First-principles data

Compound & Symmetry & Case & Functional & Remark & Formation energy per atom [eV per atom] \\
\hline
Cs$_2$InBiBrCl$_5$ & I4mm & - & PW91 & doubtful: it includes the strain energy of another functional's geometry & -1.45 \\
ScInSiGeO$_7$ & C2 & C2-ordered, unlike-pair fraction 0% & LAK & doubtful: it includes the strain energy of another functional's geometry & -2.74 \\
TaW$_2$Mo$_2$C$_5$ & P3m1 & P3m1-ordered, unlike-pair fraction 17% & PBE & doubtful: it includes the strain energy of another functional's geometry & -0.20 \\
AlB$_3$As$_4$ & Pmm2 & - & PBE & doubtful: it includes the strain energy of another functional's geometry & 0.41 \\